DFT results

Q: What does MACE-MPA-0 (machine-learned potential) give for Al1 Co1 Ti1 [I4mm]?
A: The bulk modulus B is 135 GPa.

Q: What does PET-OMat-S (machine-learned potential) give for Ni2AgIn3 [Cmmm]?
A: The bulk modulus B is 85 GPa.

As measured, AgInTe2 (I-42d) has a bulk modulus of 29.6 GPa (chalcopyrite).
Q: What does r²SCAN give for AgInTe2 (silver indium telluride) [I-42d]?
A: The bulk modulus B is 44 GPa.

Task: estimate the r²SCAN result for Ru1 Ti1 [Pm-3m] (using the HfRu cell parameters).
Answer: bulk modulus B 113 GPa

Q: What does SevenNet-l3i5 (machine-learned potential) give for Ga1 In2 O6 Sc1 [R3]?
A: The bulk modulus B is 165 GPa.

Task: estimate the r²SCAN result for ZnSnO3 [P2/c].
Answer: bulk modulus B 126 GPa

In experiments on InN (P63mc), the bulk modulus is 139 GPa (wurtzite, from measured elastic constants).
Q: What does GGA-PBEsol give for InN (indium(III) nitride)?
A: The bulk modulus B is 135 GPa.

Q: What does MACE-MPA-0 (machine-learned potential) give for TiSn2SiO8 [Cmm2]?
A: The bulk modulus B is 200 GPa.